Computed values

| crystal | system | functional | remark | result |
|---|---|---|---|---|
| hydrogen-terminated silicon (111) with one hydrogen atom on each outermost silicon atom | F atom (in F2N; bonded to N; one of 2 alike) of reacted NF3 (split into F2N (on Si) and F (on Si)), surface concentration Γ = 0.87 nm⁻² | HSE06 ΔSCF on r2SCAN+rVV10 geometries | not checked against measurements; other products may be lower; less sure, as electrons probably drifted into a level that the hole pulls down | F 1s core-level shift with respect to N-bound F in gaseous NF3 -4.35 eV |
| clean Rh(111) | F atom (in F5Mo; bonded to Mo) of the adsorbed product of the step MoF6 → MoF5* + F*, surface concentration Γ = 1.01 nm⁻² | RPBE ΔSCF on r2SCAN+rVV10 geometries | not checked against measurements; the product may have lower forms | F 1s binding energy shift relative to F bonded to Mo in gas-phase MoF6 (work function of the adsorbate-free surface added) -4.00 eV |